Within r²SCAN, AgCl2Cs in P4/mbm, tetragonal is found to have an ε_elec from r2SCAN of 2.99.
Within r²SCAN, Br4Tl2Zn in Ibam, orthorhombic is found to have an ε_elec from r2SCAN of 4.35.
BrCuO2Pb in Cmcm, orthorhombic was studied in r²SCAN, where its ε_elec from r2SCAN equals 7.96.
IrPSe in P213, cubic was studied in r²SCAN, where its ε_elec from r2SCAN equals 14.25.
Within r²SCAN, CsCu3Se2 in P-3m1 is found to have an ε_elec from r2SCAN of 5.05.
Within r²SCAN, Aurivillius-phase barium bismuth tantalate in I4/mmm, tetragonal is found to have an ε_elec from r2SCAN of 5.58.
Within r²SCAN, Be2AlF7 in R-3 is found to have an ε_elec from r2SCAN of 1.72.
Within r²SCAN, β-calcium nitride is found to have an ε_elec from r2SCAN of 5.99.